{"formula": "regular silicon–oxygen bond near the interface of amorphous SiO₂ on β-Ga₂O₃(-201)", "case": "1.7 Å into the amorphous SiO2 from interface 1, total charge 0, reaction: Si-O + H2 → Si-H + H-O", "xc": "RPBE + transition-state theory with a kT/h prefactor", "remark": "one path at one site in one model; the bonds that change differ from those named; an end point may not be fully relaxed; more than one step, with one saddle converged; the reactants have a lower arrangement; not checked against measurements", "log10 kf (kf in s⁻¹, ZPE-corrected) at 125 °C": -0.4, "log10 kf (kf in s⁻¹, ZPE-corrected) at 400 °C": 5.3}
{"formula": "CuAu-I ordered GaInAs₂", "sg": "P-4m2, No. 115", "case": "Sn-Zn pair (Sn_In–Zn_Ga), alternating In and Ga (001) planes (real alloy largely random), charge state 0", "xc": "r2SCAN meta-GGA", "remark": "such values missed their lab check, which had only other elements; one k-point can split like atoms by about 0.3 eV", "In 3d binding-energy shift from the defect-free crystal in the initial-state approximation (average of 2 atoms 3.6 Å from the defect center) [eV]": -0.01, "Ga 2p binding-energy shift from the defect-free crystal in the initial-state approximation (average of 2 atoms 3.6 Å from the defect center) [eV]": -0.01, "Ga 2p binding-energy shift from the defect-free crystal in the initial-state approximation (average of 2 atoms 5.5 Å from the defect center) [eV]": -0.14, "initial-state ΔBE(In 3d) vs. defect-free crystal (single atom at r = 5.5 Å from defect center) [eV]": -0.11, "initial-state ΔBE(In 3d) vs. defect-free crystal (single atom at r = 6.2 Å from defect center) [eV]": -0.10}
{"formula": "amorphous In-Ga-Zn oxide (In:Ga:Zn = 1:3:6)", "case": "In atom (with a share of the trapped electrons; neighbours O at 2.14, 2.16 and 2.26 Å; nearest metal Zn at 2.56 Å; 3.63 Å from the defect) at interstitial H (charge -1; as a hydroxyl; nearest metals Zn at 2.3 Å, Zn at 2.4 Å, Ga at 2.6 Å, Zn at 2.6 Å and In at 3.0 Å)", "xc": "r2SCAN meta-GGA", "remark": "a learned potential made the glass; metals trap two of the electrons, and in HSE06 such forms are almost never as stable as charge +1; includes a lasting rearrangement of the glass", "change in s-orbital occupation in the atomic sphere relative to the same atom in the defect-free structure": 0.21}
{"formula": "Er-substituted polar orthorhombic Hf₀.₅Zr₀.₅O₂ with Er on 6.25% of cation sites and 1.56% of the O sites vacant to compensate it", "case": "(001) film with εxx = εyy = 0% in the film plane, one Hf₁₅Zr₁₅Er₂O₆₃ SQS supercell, homogeneous reversal via space group Pbcm, O atoms traversing the cation planes", "xc": "DFT (PBEsol)", "remark": "not checked against measurements", "polarisation switching barrier [meV per formula unit]": 152.6, "energy of the switched state relative to the initial state, with the dopant sites unchanged [meV per formula unit]": 3.1, "half the switched polarization along c [μC/cm²]": 66.4}
{"formula": "initially pristine α-Al₂O₃(1-102) after substitution of 2 Cl for each of 4.1 O atoms per nm²", "case": "removal of one surface atom as AlCl3(g), 1.22 nm² surface cell", "xc": "HSE06//r²SCAN+rVV10", "remark": "not checked against measurements; a rebuilt layer, which a real surface needn't reach; an upper bound", "lowest removal energy found among the sites, with any ligands supplied by the surface [eV]": 2.64}
{"formula": "a-InGaZnO₄ model prepared by cooling at 3 K/ps", "case": "In atom (bonded to 5 O at 2.09 to 2.21 Å), pristine, quenched model 6", "xc": "LAK on r²SCAN geometries", "remark": "such values missed their lab check, which had only other elements; a learned potential made the glass", "¹¹⁵In NQCC (C_Q) [MHz]": -243}
{"formula": "4H-SiC", "sg": "P63mc", "case": "Ga on Si's site next to interstitial O, 4H polytype, charge 0, Cs symmetry, atom: the defect's O, with 1 C, 1 Si and 1 Ga as neighbours", "xc": "r2SCAN meta-GGA", "maximum eigenvalue of the atom's 3×3 on-site Hessian block (all other atoms frozen) [eV/Å²]": 54.0, "on-site force constant along the intermediate principal axis (all other atoms fixed) [eV/Å²]": 22.3, "self-force constant along the softest principal axis with the rest of the lattice frozen [eV/Å²]": 4.77}
{"formula": "LiF", "sg": "Fm-3m", "case": "in shear on (111) along [11-2], other stresses relaxed", "xc": "r2SCAN meta-GGA", "interatomic distance of the most elongated Li-F neighbor pair at 0% applied shear strain [Å]": 1.995, "interatomic distance of the most elongated Li-F neighbor pair at 1.4% applied shear strain [Å]": 2.002, "interatomic distance of the most elongated Li-F neighbor pair at 3.5% applied shear strain [Å]": 2.014, "interatomic distance of the most elongated Li-F neighbor pair at 7% applied shear strain [Å]": 2.036, "interatomic distance of the most elongated Li-F neighbor pair at 10.5% applied shear strain [Å]": 2.059, "interatomic distance of the most elongated Li-F neighbor pair at 14% applied shear strain [Å]": 2.084}
{"formula": "Ge(111), with one H on each top Ge atom", "case": "etch step (*Ge)GeH2Cl + HCl(g) → *GeH + GeH2Cl2(g) (HCl breaking the last Ge-Ge back bond), 1.25 nm² cell", "xc": "rev-vdW-DF2//r²SCAN+rVV10", "remark": "r2SCAN+rVV10 missed its lab check on barriers", "ΔE‡ relative to the adsorbed reactants [eV]": 1.60, "E(TS) − E(separated reactants) [eV]": 1.35, "backward activation energy Ea,b (adsorbed products as reference) [eV]": 1.56}
{"formula": "α-cristobalite SiO₂(101) at a hydroxyl coverage of 4.9 nm⁻² (one OH per silanol Si)", "case": "reaction O-Zr(NEtMe)3* + H2O + H2O → O-Zr(NEtMe)2(OH)* + HNEtMe + H2O (co-reactant's ligand exchange; following O-H* + Zr(NEtMe)4 → O-Zr(NEtMe)3* + HNEtMe; the grafted Zr is bonded to one O and one OH of the surface), 1.63 nm² supercell", "xc": "r²SCAN+rVV10", "remark": "other bonds change too", "TS bond length of the new H-O bond [Å]": 1.44, "TS bond length of the new H-N bond [Å]": 1.38, "TS bond length of the new Zr-O bond [Å]": 2.28, "transition-state O-H bond length, shorter of the two bonds broken [Å]": 1.06, "interatomic O-H distance at the TS for the longer of two bonds that break [Å]": 1.16, "TS bond length of the scissile Zr-N bond [Å]": 2.21}
{"formula": "association complex formed by CuI and TiCl₄ in the gas phase before they exchange ligands to yield CuCl and TiCl₃I", "case": "2S+1 = 1", "xc": "ωB97X-D3(BJ)", "Ti-I bond distance (bond that forms during the reaction) [Å]": 4.33, "Mayer bond order (MBO) of the Ti–I bond created during the reaction": 0.05}
{"formula": "tantalum trialuminide", "sg": "I4/mmm, No. 139", "case": "D0_22, constant P = −2 GPa, tension ∥ [001], other stress components relaxed, stress and strain relative to the hydrostatic reference", "xc": "r2SCAN meta-GGA", "remark": "past the first instability in r2SCAN", "lateral strain in the [100] direction at 15% elongation [%]": -1.2, "lateral strain in the [100] direction at 17.5% elongation [%]": -1.3, "lateral strain in the [100] direction at 20% elongation [%]": -1.5, "lateral strain in the [100] direction at 22.5% elongation [%]": -1.6, "lateral strain in the [100] direction at 25% elongation [%]": -1.6, "lateral strain in the [100] direction at 27.5% elongation [%]": -1.7}
{"formula": "the aqueous cleavage of the Si-O bond of Si(OH)3-OAs(OH)2 (a cluster model of arsenic-doped oxide) by H3PO4 with H3O⁺", "case": "3 further explicit waters, etchant at 1 mol/L, its parts already together, an alternative to the lowest path found, associative path", "xc": "LC-ωPBE-D3(BJ)/SMD//B3LYP-D4", "remark": "this method missed its lab check; a structure keeps a stray imaginary mode", "overall free-energy barrier ΔG‡ (25 °C, largest climb from the reactants or any earlier minimum) [kJ mol⁻¹]": 59.7}
{"formula": "β-Ga2O3", "sg": "C2/m", "case": "C on O's site, charge -1, spin 1/2, on the O site with 3 Ga at a mean 1.87 Å, about Cs symmetry, nucleus: Ga with 1 C at 1.87 Å and 3 O at 1.87 to 1.91 Å, 1.87 Å from the atom with the most spin, mean of 2 alike", "xc": "HSE06 hybrid DFT", "remark": "the isotropic part lacks core polarization", "Fermi contact term for ⁶⁹Ga [MHz]": -187, "⁶⁹Ga anisotropic hyperfine parameter b (A∥ = a + 2b) [MHz]": 7.15}
{"formula": "dititanium nitride", "sg": "P4₂/mnm, No. 136", "case": "La solute, chemical potentials bounded by the elemental phases or spontaneous vacancy formation, competing compounds not considered", "xc": "RPBE on r²SCAN geometries", "remark": "the same calculation in r2SCAN missed its lab check; this route is in doubt", "activation energy for Ti-vacancy-mediated diffusion at equilibrium under Ti-rich conditions, referenced to the most stable site [eV]": 5.08, "activation energy for Ti-vacancy-mediated diffusion at equilibrium under N-rich conditions, referenced to the most stable site [eV]": 3.30}
{"formula": "F/AlN(0001) at θ = 0.75 F per surface Al", "case": "C atom (bonded to 3 H and C; C-C 1.55 Å) of intact adsorbed ZnEt2, adsorbed at a surface density of 1.00 × 10¹⁴ per cm²", "xc": "r²SCAN+rVV10", "remark": "the slab has an unscreened polarization field; at best metastable, as a reacted form is lower; a bond of the surface opens", "minimum C–H bond length [Å]": 1.09, "length of the longest carbon–hydrogen bond [Å]": 1.11, "vertical offset Δz from the highest non-H atom of the pre-adsorption surface [Å]": 0.5}